Formula; System; Theory; Remark; Kinetic energy of the reflected Xe [eV]; Share of its energy that the reflected Xe keeps [%]; Exit angle of the reflected Xe (from the normal) [degrees]; Scattering angle of the reflected Xe (from its incident direction) [degrees]
WSe2 monolayer; one impact of a neutral 25 eV Xe atom, 0 K slab, normal-incidence trajectory whose line lies 0.51 Å from Se at the top and 1.48 Å from W 1.7 Å under the top; r²SCAN molecular dynamics; "not checked against measurements; one trajectory, not a mean"; 1.96; 7.8; 20; 160